Calculated properties

We ran r2SCAN on monoclinic Dy$_2$O$_6$S(001) [C2/c] (top layer Dy, then O) and found that its outward relaxation of surface Dy atoms relative to the slab center is -0.30 Å.
When the (100) surface of Co3GaAl2 [P4/mmm] (ending in half a plane of GaAl2 over 3 Co) is calculated with r2SCAN, the outward relaxation of surface Ga atoms relative to the slab center is -0.17 Å and the outward relaxation of surface Al atoms relative to the slab center is -0.16 Å.
When the (010) surface of La2Al3Ge4 [Cmce] (ending in half a plane of Al over Ge) is calculated with r2SCAN, the outward relaxation of surface Al atoms relative to the slab center is -0.35 Å.
When CuPt-type AgPt(01$\bar{1}$2) (top layer AgPt, then AgPt) is calculated with r2SCAN, the outward relaxation of surface Ag atoms relative to the slab center is 0.24 Å and the outward relaxation of surface Pt atoms relative to the slab center is -0.13 Å.
When Heusler SnPt$_2$Sc(100) (top layer half a layer of Pt, then ScSn) is calculated with r2SCAN, the outward relaxation of surface Pt atoms relative to the slab center is -0.25 Å.
We ran r2SCAN+rVV10 on monoclinic Ba$_2$SiTe$_2$S$_2$(001) [P2$_1$/m] (top layer Ba, then Te) and found that its outward relaxation of surface Ba atoms relative to the slab center is -0.36 Å.
When the (10$\bar{2}$) facet of angelellite (Fe$_4$O$_{11}$As$_2$) [P$\bar{1}$] (top layer O, then O) is calculated with r2SCAN+U, the outward relaxation of surface O atoms relative to the slab center is -0.34 Å.
When cubic Sn$_2$Ir(110) [Fm$\bar{3}$m] (top layer half a layer of Sn2Ir, then Sn2Ir) is calculated with r2SCAN, the outward relaxation of surface Ir atoms relative to the slab center is -0.24 Å and the outward relaxation of surface Sn atoms relative to the slab center is -0.12 Å.
When pyrite-type MnTe$_2$(100) (top layer half a layer of Mn, then Te) is calculated with r2SCAN+rVV10, the outward relaxation of surface Mn atoms relative to the slab center is -2.21 Å.
When rock-salt CdSe(311) (top layer half a layer of Se, then Cd) is calculated with r2SCAN, the outward relaxation of surface Se atoms relative to the slab center is 0.18 Å.
When tetragonal AgSrTeF(101) [P4/nmm] (top layer Sr, then AgF) is calculated with r2SCAN, the outward relaxation of surface Sr atoms relative to the slab center is -0.37 Å.
We ran r2SCAN on FeCoGe4(111) surface [No. 65] (outermost layer 2 Ge, subsurface FeCo) and found that its outward relaxation of surface Ge atoms relative to the slab center is -0.25 Å.